The initial uptake of HfCl4 after the inhibitor iodoethane (100 Pa; a layer with a one-molecule gap in each cell wherever it stays) on clean W(110) vs. amorphous SiO2 with 4.1 OH/nm² (partial pressure of the precursor: 10 Pa) was studied in transition-state theory on r2SCAN+rVV10 (no better than guessing on published processes) (remark: this method missed its lab check on sticking probabilities; first steps on ideal surfaces, not a film's selectivity; one patch of a glass that a learned potential made; the slab has a lower form; this approach missed its lab check on selectivity; uptake on W(110) may be too high), where its lg of the substrate-to-substrate uptake rate ratio, W(110) divided by SiO2, T = 150 °C equals 0.0, its lg of the substrate-to-substrate uptake rate ratio, W(110) divided by SiO2, T = 250 °C equals 0.0 and its lg of the substrate-to-substrate uptake rate ratio, W(110) divided by SiO2, T = 350 °C equals -0.3.